First-principles data

Mg8Ru3RhIr2Au2 (space group Pm)
functional: r2SCAN
mean distance from Rh to its 8 nearest neighbours: 2.703 Å
mean distance from Ru to its 8 nearest neighbours: 2.708 Å